Simulation summary

the orthorhombic Ta3N5 (001)/rhombohedral Sb2Te3 (0001) interface was studied in r²SCAN+rVV10, where its work of separation (WoS) equals 0.59 J/m², its minimum distance across the interface d_min equals 2.96 angstrom and its dipole-induced potential shift at the interface equals 0.42 eV.